Computed values

crystal & space group & system & method & remark & result \\
\hline
aqueous scission of the silicon–nitrogen bond in SiF3-NHCH3 (a molecular model for SiCN) by HF in the presence of H3O⁺ & - & explicit solvation by 3 extra waters, 1 molar etchant in preassociated form, associative channel & ωB97M-V/C-PCM//B3LYP-D4 & this method missed its lab check; the change with temperature is unreliable; ωB97M-V's Si-N barriers are far below those from measured etch rates & log₁₀(k_TST/s⁻¹) per bond (80 °C, [preassociated etchant] = 1 M) 1.4 \\
nitrogen dangling bond with two Al neighbours and one Ga neighbour plus an added F atom, near the interface of Si3N4 grown on the polar faces of Al0.25Ga0.75N & - & distance from interface 2 1.0 Å, within Al0.25Ga0.75N, (000-1) N-face in contact with Si3N4 & r²SCAN & one site in one model; the site was built around H, so may be tight; a lower structure may be missing; the passivant doesn't stay bonded at the defect; the defect moves or rebonds away from this site; its depth differs with its charge; not checked against measurements & energy gained by moving F from an interstitial site 6.0 Å into Al0.25Ga0.75N to the bound site, EF at the gap centre of Al0.25Ga0.75N 1.61 eV; energy gained by moving F from an interstitial site 6.0 Å into Al0.25Ga0.75N to the bound site, EF at the conduction-band edge of Al0.25Ga0.75N 1.50 eV \\
N on O's site near the interface of amorphous Al2O3 on amorphous InGa3Zn2O8 & - & 5.2 Å into the amorphous Al2O3 from interface 1, at a site bonded to 4 Al & HSE06 & one site in one model; this method missed its lab check & isotropic hyperfine coupling constant A_iso of the 14N nucleus with the most spin density, charge state +2 26.3 MHz \\
interstitial O2 molecule in InGaZnO4 (amorphous, low density, 5.53 g/cm³) & - & mean across sites adjacent to voids & HISS + transition-state theory with r2SCAN prefactors & a learned potential made the glass; not checked against measurements; it may sooner change its charge at most sites; a lower hop is often missed; one hop doesn't show how mobile it is & log10 of the lowest-barrier hop rate per second for O2 migration, charge 0, at 100 °C -11.3; log10 of the lowest-barrier hop rate per second for O2 migration, charge 0, at 250 °C -4.9; log10 of the lowest-barrier hop rate per second for O2 migration, charge 0, at 400 °C -1.4 \\
breakdown of CHCHCCHCHCHCCO already adsorbed on rhodium (100) into CHCHCCHCHCHC* and CO* & - & - & harmonic transition-state theory on RPBE//rev-vdW-DF2 & - & log10 of the forward rate constant in s⁻¹ at 200 °C 6.7; log10 of the forward rate constant in s⁻¹ at 300 °C 7.9; log10 of the forward rate constant in s⁻¹ at 400 °C 8.7; log10 of the reverse reaction rate per site in s⁻¹ at unit coverages and 300 °C 0.3 \\
gaseous Rh(thd) & - & name: (2,2,6,6-tetramethyl-3,5-heptanedionato)rhodium & binary-encounter-Bethe (BEB) theory on G0W0 levels//ωB97X-D3(BJ) & not checked against measurements; a ground state's spin is unsure; spin-contaminated & total electron-impact ionization cross section at 8 eV 0.288 Å²; total electron-impact ionization cross section at 10 eV 1.64 Å²; total electron-impact ionization cross section at 12 eV 3.40 Å²; total electron-impact ionization cross section at 15 eV 7.82 Å²; total electron-impact ionization cross section at 20 eV 16.9 Å²; total electron-impact ionization cross section at 30 eV 29.6 Å² \\
the aqueous cleavage of the Si-N bond of SiF3-NHSi(NH2)3 (a cluster model of silicon nitride) by OH⁻ & - & 3 further explicit waters, etchant at 1 mol/L, associative path & LC-ωPBE-D3(BJ)/SMD//B3LYP-D4 & this method missed its lab check & G_rel of the 4th TS (Si–N bond-breaking step, 25 °C, separated reactants as reference) -25.2 kJ/mol; free energy of the product complex with respect to the isolated reactants at 25 °C -85.6 kJ/mol \\
cubic RhAl & Pm-3m, #221 & randomly distributed substitutional Si on Al sites, 12% of Al sites, equivalent to 6.1 per 100 total lattice sites & PBEsol & - & density ρ 8.25 g/cm3; volumetric strain with respect to the ideal crystal with an equal number of sites (error bar of at least 0.5 percentage points) -0.2 % \\